{"compound": "RbIrF6", "space_group": "R-3m", "method": "derived from the RPA on formation and cohesion (on r2SCAN's orbitals)", "random-phase approximation (RPA) formation energy E_f normalized per F atom [eV]": -2.55}
{"compound": "rhombohedral MgSnF₆", "space_group": "R3̄", "method": "derived from the RPA on formation and cohesion (on r2SCAN's orbitals)", "random-phase approximation (RPA) formation energy E_f normalized per F atom [eV]": -4.15}
{"compound": "monoclinic NaIrF₅", "space_group": "C2/c", "method": "derived from the RPA on formation and cohesion (on r2SCAN's orbitals)", "random-phase approximation (RPA) formation energy E_f normalized per F atom [eV]": -2.64}